r2SCAN+rVV10 gives PtS2 (P21/c) an effective electron mass at 15° to the c direction of 0.52 m0, a me* along b of 0.58 m0 and a me* at 15° from the (100) plane normal of 1.3 m0.

r2SCAN+rVV10 shifted to the HSE06 gap gives AcSbOS2 (P4/nmm) a no(589 nm) of 2.37 and a refractive index for 589 nm light polarised parallel to the c-axis of 3.09.

r2SCAN predicts that AuNaF5 (P-1) has an energy separation between the two highest valence bands of 0.01 eV.

r2SCAN gives AlGaRh4Sc2 (P4/mmm) a scandium 3d density of states at the Fermi energy per eV per scandium atom of 0.13, a rhodium 4d density of states at the Fermi energy per eV per rhodium atom of 0.085, a gallium 4s density of states at the Fermi energy per eV per gallium atom of 0.002, a gallium 4p density of states at the Fermi energy per eV per gallium atom of 0.13 and an aluminum 3p density of states at the Fermi energy per eV per aluminum atom of 0.12.

r2SCAN gives Rh2Ca3Ge2 (Pbcm) an average Ca Bader charge of 1.35 e, an average Rh Bader charge of -1.18 e and an average Ge Bader charge of -0.84 e.

r2SCAN gives YScRu2 (Fm-3m) a reflectivity at 450 nm of 37 %, a reflectivity at 550 nm of 45 %, a reflectivity at 633 nm of 38 % and a reflectivity at 650 nm of 37 %.

r2SCAN predicts that RuNiMgP2 (I-4m2) has a lightness in the CIE L*a*b* color space of 73, a CIELAB a* (+ red, − green) of 5, a CIELAB b* of 7 and a CIELAB chroma of 9.

r2SCAN predicts that Ga8Pt3Ca3 (C2/m) has a real part of the dielectric constant at a wavelength of 633 nm of -3.3 and an imaginary part of the dielectric function at 633 nm of 23.

r2SCAN predicts that Y2Nb2GeSi (P4mm) has a real part of the dielectric constant at a wavelength of 633 nm of 7.5 and an imaginary part of the dielectric function at 633 nm of 19.

r2SCAN gives AlCuRhZr (F-43m) an avg. Bader vol. (Zr) of 12.9 Å³, an avg. Bader vol. (Rh) of 23.5 Å³, an avg. Bader vol. (Cu) of 15.6 Å³ and an avg. Bader vol. (Al) of 9.6 Å³.

r2SCAN gives Cd2PbK3F9 (P-3m1) an energy separation between the two highest valence bands of 1.54 eV.

r2SCAN+SOC predicts that K4GeO4 (P21/c) has a valence-band spin splitting of 0.00 meV, a linear spin-splitting coefficient for holes of 0.00 eV Å, a spin-splitting energy ΔE (CB) of 0.00 meV and a spin-splitting parameter α of the conduction band of 0.00 eV Å.